Computed values

With HSE06-D3(BJ)//r2SCAN+rVV10, we obtain for the reaction O-SiH2Me* + NH3 → O-SiHMe(NH2)* + H2 (co-reactant's ligand exchange; following O-H* + SiH3Me → O-SiH2Me* + H2; the grafted Si is bonded to one O of the surface) on (101) face of α-cristobalite (SiO2) bearing 4.9 single silanols (≡Si–OH) per square nanometre (computational cell spanning 1.63 nm^2) (remark: not checked against measurements) a reactant adsorption energy (negative if bound) of -0.75 eV, a reaction energy after byproduct desorption, relative to the separated reactants of -0.84 eV, an E(adsorbed products before desorption) − E(separated reactants) of -0.92 eV and a gaseous product desorption energy of 0.07 eV.